According to MACE-MPA-0 (machine-learned potential), the (110) face of Fe2CoNi (space group P4/mmm, #123) (5.1 Å film) has a surface formation energy of 2.32 J m-2.
At the LDA level, a film, in (001) orientation, of TiO2 (about 9 Å thick, with S for the outermost O) shows an E_vac − E_VBM of 6.23 eV.
At the r²SCAN level, BaPbHfZrO6 (space group Pmmm, #47) shows an atomic volume of 14.5 Å³ per atom.
According to LDA+U, a neutral S vacancy (next to 1 Al and 3 Cr) in CuAlCr4S8 (space group F-43m) (28-atom cell) has a total magnetic moment per cell of 24 μ_B and a largest atomic spin magnetic moment of 3.230 μ_B.
According to PBE+D3(BJ), an As-on-S substitution (site 2 of 2) in SnSSe (space group P3m1, #156) (1 in 8) (remark: doubtful) has a total magnetic moment per cell of 0.086 μ_B and a largest atomic spin magnetic moment of 0.012 μ_B.
At the GGA-PBEsol level, TiNbRu2 (space group P4/mmm, #123) (remark: without LO-TO splitting) shows a maximum zone-center phonon frequency (no LO-TO splitting) of 298 cm^-1.
At the PBE+D3(BJ) level, a Ge-on-Sc substitution (9-fold site) in ScSbSeTe2 (space group Cm, #8) (1 in 6) (remark: doubtful) shows a total magnetic moment per cell of 0.225 μ_B and a largest atomic spin magnetic moment of 0.046 μ_B.
At the LAK level, a neutral missing In atom in Ba4In2S5Te2 (space group P4/mbm, #127) (26-atom cell) shows a total magnetic moment per cell of 3 μ_B and a largest atomic spin magnetic moment of 0.432 μ_B.
According to HSE06@PBE, the (110) face of BPC2 (space group P222_1, #17) (8.6 Å film) has an EA of 4.43 eV.
According to HSE06@PBE, the (001) face of baddeleyite (ZrO2) (10.4 Å film) has an E_vac − E_VBM of 8.25 eV.
According to r2SCAN+SOC, ordered ZnSe0.5Te0.5 (space group P3m1, #156) has an atomic volume of 25.6 Å³ per atom.
According to PET-OMat-S (machine-learned potential), ordered Cd0.4Hg0.4Zn0.2S (space group Imm2, #44) (remark: without LO-TO splitting) has a maximum zone-center phonon frequency (no LO-TO splitting) of 276 cm^-1.
At the r2SCAN+rVV10 level, the (001) face of Al2Ge2O7 (space group C2/c, #15) (13.7 Å film) shows an E_vac − E_VBM of 8.31 eV.
At the GGA-PBEsol level, the (100) surface of TiNiGe2 (space group Pmn21) (5.8 Å film) shows an average nearest-neighbor distance ⟨d_NN⟩ of 2.477 Å, an extent of the slab's atomic coordinates along the surface normal of 4.315 Å and a shortest interatomic distance d_min of 2.346 Å.
At the r²SCAN level, the (010) face of GaAl2P3 (space group Imm2, #44) (11.6 Å film) shows an EA of 4.28 eV.
According to optB88-vdW, the (10-10) face of merenskyite (PdTe2) (14.0 Å film) has a mean density of states in a window of roughly ±0.2 eV centred on E_F of 0.381 states/eV per atom.
According to GGA-PBEsol, the (111) face of Cs2SnI6 double perovskite (20.0 Å film) has an average nearest-neighbor distance ⟨d_NN⟩ of 3.121 Å, an extent of the slab's atomic coordinates along the surface normal of 16.66 Å and a shortest interatomic distance d_min of 2.858 Å.
According to GGA-PBEsol, a Sr-on-K substitution in KO3Cl phase II (space group R3m, #160) (1 in 7) has an energy of substitution of 0.48 eV.
At the HSE06@PBE level, rutile SnO2 shows a calculated maximum bandgap in the neighbourhood of the Fermi energy of 2.728 eV and a calculated energy gap between occupied and unoccupied states of 2.728 eV. Experimentally, it has a band gap of 3.5 eV (approximate).
At the PET-OMat-S (machine-learned potential) level, a neutral missing Zn atom (12-fold site) in γ-Ir2Zn11 (26-atom cell, Ir-rich) shows a formation enthalpy of 0.31 eV.
According to HSE06+D3(BJ), the (11-20) face of ordered CdS0.5Se0.5 (space group P3m1, #156) (8.6 Å film) has a calculated electronic band gap of 2.62 eV.
According to PW91, the (100) face of ordered CoGe0.5Si0.5 (space group P2_1, #4) (8.9 Å film) (remark: doubtful: it includes the strain energy of another functional's geometry) has a surface formation energy of 1.32 J m-2.
According to GGA-PBE, CuCrF4 (space group Cmmm, #65) has a mean density of states in a window of roughly ±0.2 eV centred on E_F of 0.378 states/eV per atom, a DOS spin polarization near E_F of 99.01 % and a largest atomic spin magnetic moment of 2.548 μ_B.
At the LDA level, ordered In0.5Ga0.5N (space group Pmn2_1, #31) shows a Voigt–Reuss–Hill shear modulus of 78.59 GPa, a Hill Young's modulus E_H of 204.0 GPa, an isotropic Poisson ratio (VRH) of 0.298, a calculated Vickers hardness (empirical relation) of 11.87 GPa, a v_L (polycrystal) of 6.336 km/s and a polycrystalline shear wave velocity of 3.398 km/s.
At the GGA-PBE level, the neutral S self-interstitial in ordered MgS0.5Se0.5 (space group P-4m2, #115) (32-atom cell, from the pure elements) shows a formation enthalpy of 1.21 eV.
At the GGA-PBEsol level, the (10-10) face of TiAl (space group P-3m1, #164) (10.2 Å film) (remark: doubtful: it includes the strain energy of another functional's geometry) shows a surface formation energy of 1.63 J m-2.
At the r²SCAN level, the (11-20) surface of LaCuO3 (space group R-3c) (8.2 Å film) (remark: doubtful: it includes the strain energy of another functional's geometry) shows a surface formation energy of 1.05 J m-2.
At the GGA-PBE level, an In-on-Sn substitution in a sheet of TiSn2Se6 (1 in 6) shows an E_vac − E_F of 5.90 eV.
At the GGA-PBEsol level, Ga5As3Sb2 (space group Cm) shows a lattice parameter along the a axis of 7.184 Å, a unit-cell parameter b of 4.153 Å and a unit-cell parameter c of 17.11 Å.
At the r²SCAN level, the (10-10) face of δ-AuSn (space group P6_3/mmc, #194) (3.8 Å film) shows a mean density of states in a window of roughly ±0.2 eV centred on E_F of 0.630 states/eV per atom.
At the MACE-MPA-0 (machine-learned potential) level, the (010) face of CuGaSeTe (space group Cc, #9) (12.5 Å film) shows a surface formation energy of 0.31 J m-2.
According to MACE-MPA-0 (machine-learned potential), ordered ZnSn0.5Si0.5O3 (space group R-3, #148) has an atomic volume of 10.7 Å³ per atom.